First-principles data

orthorhombic BaSbTe<sub>3</sub> [P2<sub>1</sub>2<sub>1</sub>2<sub>1</sub>, orthorhombic], temperature: 900, carriers: holes, doping: 19 by DFT-r2SCAN => ratio of the maximum p-type power factor along the best axis to the worst-axis power factor at the same carrier concentration (AMSET, 900 K) 8.6, ZT_max (p-type, T = 900 K, κ<sub>ph</sub> assumed) 0.30, deformation potential E<sub>def</sub> of the valence band 1.0 eV, ε<sub>inf</sub> specified in the AMSET settings 14.7, effective energy of the polar optical phonons 11 meV, longitudinal elastic constant supplied to AMSET 41 GPa
hexagonal LaNb<sub>3</sub>S<sub>6</sub> [P6<sub>3</sub>22, hexagonal], temperature: 900, carriers: holes, doping: 19 by DFT-r2SCAN => ratio of the maximum p-type power factor along the best axis to the worst-axis power factor at the same carrier concentration (AMSET, 900 K) 7.7, ZT_max (p-type, T = 900 K, κ<sub>ph</sub> assumed) 0.98, deformation potential E<sub>def</sub> of the valence band 2.1 eV, ε<sub>inf</sub> specified in the AMSET settings 11.3
orthorhombic La<sub>3</sub>AlPo<sub>6</sub> [Cmc2<sub>1</sub>, orthorhombic], temperature: 900, carriers: holes, doping: 19 by DFT-r2SCAN => ratio of the maximum p-type power factor along the best axis to the worst-axis power factor at the same carrier concentration (AMSET, 900 K) 2.2, ZT_max (p-type, T = 900 K, κ<sub>ph</sub> assumed) 0.41, deformation potential E<sub>def</sub> of the valence band 2.0 eV, ε<sub>inf</sub> specified in the AMSET settings 9.3, low-frequency dielectric constant used as input to AMSET 15.6, effective energy of the polar optical phonons 17 meV